monoclinic Ni-Rh-Ir compound Ni2RhIr2 (#12), 193Ir Mössbauer spectrum | r2SCAN meta-GGA | Ir isomer shift relative to Ir metal 0.78 mm/s